Compound, Symmetry, Functional, Remark, Result
cubic VRh₃, Pm-3m, MACE-MPA-0 (machine-learned potential), without LO-TO splitting, top zone-centre optical mode 200 cm⁻¹
gamma-InSe, R3m, r2SCAN+D4, -, volume 30 Å3/atom
trigonal V₆CN₂, P-31m, DFT (LDA), -, volume 10 Å3/atom
tetragonal In₂PBi, I-42d, DFT-PBEsol, -, highest Gamma-point phonon wavenumber of the calculated cell 299.6 cm⁻¹